Ru at the Σ13 (431)[-111] symmetric tilt grain boundary in fcc Cu (one solute atom per 0.98 nm²) was studied in r2SCAN meta-GGA (remark: this method missed its lab check), where its E_seg,min (from a bulk Cu substitutional site, negative if bound) equals -0.12 eV.